Simulation summary

formula & symmetry & system & functional & remark & result \\
\hline
TiTe2 & P6_3mc & - & DFT-LDA & - & DOS within ~0.2 eV of EF 0.518 states/eV per atom \\
VSe & P6_3/mmc & +1.2% biaxial strain in the (10-10) plane & v2-sregTM & not the ground state & DOS within ~0.2 eV of EF 0.323 states/eV per atom; average Fermi velocity 2.596 10⁵ m/s; DOS spin polarization near EF 13.25 %; largest atomic spin magnetic moment 2.533 μB \\
ScTaPt4Ga2 & P-6m2 & at 9 GPa & HSE12s+SOC & - & DOS within ~0.2 eV of EF 0.324 states/eV per atom \\
HfZrMg4 & Immm & - & r2SCAN meta-GGA & - & DOS within ~0.2 eV of EF 0.958 states/eV per atom \\